Pt₃O₄ in Pm3̄n | HSE06 | electronic DOS in a window of about ±0.4 eV centered on the Fermi energy 0.336 states/eV per atom
NiAl₈ in I4/mmm, Ga dopant on an Al site (next to 11 Al and 1 Ni), on 1 of 24 sublattice sites | OFR2 | electronic DOS in a window of about ±0.4 eV centered on the Fermi energy 0.415 states/eV per atom